Computed values

GGA-PBEsol gives the band of the Ge-H stretch of GeH bonded to three Ge (3 modes per cell) at the reacting site before the step O-H* + HfCl4 → O-HfCl3* + HCl on Ge(100)-(2×1):H,OH (one of each per dimer, OH at the same end of every dimer in a row) (cell area 1.3 nm²) an avg. bond length (stretching bonds) of 1.548 angstrom.
r2SCAN+rVV10 gives the band of the symmetric Si-Cl stretch of Cl bonded to Si (mixed with the skeletal bend at SiH bonded to two Cl and O; one mode per cell) at the reacting site before the step O-SiHCl2* + H2O → O-SiHCl(OH)* + HCl (earlier: SiHCl3 binds at O-H and loses Cl as HCl) on amorphous SiO2 with a surface OH density of 4.1 nm⁻² (cell area 1.5 nm²) (remark: one small patch, and a learned potential made the glass) an avg. bond length (stretching bonds) of 2.051 angstrom and a Cartesian force constant of the bonded pair projected onto the bond axis of 14.2 eV/Å².
rev-vdW-DF2 gives the band of the symmetric Si-H stretch of SiH3 bonded to Si (2 modes per cell) at the reacting site after the step Si2H6(g) → SiH3* + SiH3* (at the two atoms of one dimer (bare Si and bare Si)) on 2×1-reconstructed (001) face of Si0.5Ge0.5 otherwise covered with hydrogen (cell area 2.5 nm²) (remark: the product may have lower forms) an avg. bond length (stretching bonds) of 1.498 angstrom.
r2SCAN+rVV10 predicts that the band of the Si-H stretch of SiH bonded to three Si (4 modes per cell) at the reacting site after the step SiHCl3(g) → SiCl3* + H* (at two bonded surface atoms (bare Si and bare Si)) on Si(110) surface with all other sites capped by H (cell area 1.3 nm²) (remark: the product may have lower forms) has an avg. bond length (stretching bonds) of 1.490 angstrom and a Cartesian force constant of the bonded pair projected onto the bond axis of 16.1 eV/Å².
rev-vdW-DF2 predicts that the band of the symmetric N-H stretch of weakly hydrogen-bonded NH2 bonded to Al (6 modes per cell) at the reacting site before the step N-H* + MoO2Cl2 → N-MoO2Cl* + HCl on AlN(10-10) passivated with one NH2 group on every outermost Al and one H atom on every outermost N (cell area 0.9 nm²) has an avg. bond length (stretching bonds) of 1.025 angstrom.
rev-vdW-DF2 predicts that the band of the symmetric Hf-O stretch of O bonded to C and Hf (one mode per cell) at the reacting site after the step N-H* + Hf(OMe)4 → N-Hf(OMe)3* + MeOH on β-Si3N4(0001) with 6.0 NH2 and 6.0 NH per nm² (1.5 nm² cell) (remark: the product may have lower forms) has an avg. bond length (stretching bonds) of 2.020 angstrom.
GGA-PBEsol gives the band of the symmetric C-H stretch of CH3 bonded to Si (3 modes per cell) at the reacting site after the step O-H* + SiMe3(NMe2) → O-SiMe3* + HNMe2 on hydroxylated α-Al2O3(0001) surface with 15.3 bridging OH groups per nm² (cell area 1.4 nm²) (remark: the product may have lower forms) an avg. bond length (stretching bonds) of 1.105 angstrom.
r2SCAN+rVV10 gives the band of the symmetric C-H stretch of CH3 bonded to Si (3 modes per cell) at the reacting site after the step O-H* + SiMe3(NMe2) → O-SiMe3* + HNMe2 on (111)-oriented bixbyite In2O3 with a hydroxylated surface (bridging OH: 3.4 nm⁻²) (cell area 1.8 nm²) (remark: the product may have lower forms) an avg. bond length (stretching bonds) of 1.097 angstrom.
r2SCAN+rVV10 gives the band of the antisymmetric Hf-Cl stretch of Cl bonded to Hf (2 modes per cell) at the reacting site after the step HfCl4 → HfCl3* + Cl* on bare Cu(111) (0.9 nm² cell) (remark: the product may have lower forms) an avg. bond length (stretching bonds) of 2.327 angstrom and a Cartesian force constant of the bonded pair projected onto the bond axis of 13.5 eV/Å².
r2SCAN+rVV10 gives the band of the Hf-Cl stretch of Cl bonded to two Hf (one mode per cell) at the reacting site after the step O-H* + O-HfCl3* → (O)2HfCl2* + HCl (earlier: HfCl4 binds at O-H and loses Cl as HCl) on hydroxylated monoclinic HfO2(-111) slab carrying 2.3 bridging and 2.3 terminal OH groups per square nanometer (cell area 1.3 nm²) (remark: the product may have lower forms) an avg. bond length (stretching bonds) of 2.385 angstrom, a Cartesian force constant of the bonded pair projected onto the bond axis of 11.8 eV/Å² and a share of the assigned vibration in the band of 79 %.
GGA-PBEsol predicts that the band of the Ga-O stretch of OH bonded to Ga (mixed with the antisymmetric Ga-N stretch of NH bonded to three Ga; skeletal bend at NH bonded to three Ga; 6 modes per cell) on GaN(10-10), with one OH on each top Ga and one H on each top N (1.0 nm² cell) has an avg. bond length (stretching bonds) of 1.833 angstrom.
GGA-PBEsol gives the band of the symmetric Hf-Cl stretch of Cl bonded to Hf (one mode per cell) at the reacting site after the step C-H* + HfCl4 → C-HfCl3* + HCl on diamond(111) with 1 ML of H (one on each surface C atom) (cell area 0.9 nm²) (remark: the product may have lower forms) an avg. bond length (stretching bonds) of 2.316 angstrom.
rev-vdW-DF2 predicts that the band of the Si-O stretch of OH bonded to Si (mixed with the motion of the slab's own bonds; the lower in wavenumber of 2 such; 11 modes per cell) on 4H-SiC(0001) passivated with one OH group per surface silicon (cell area 1.0 nm²) (remark: an idealized termination) has an avg. bond length (stretching bonds) of 1.670 angstrom.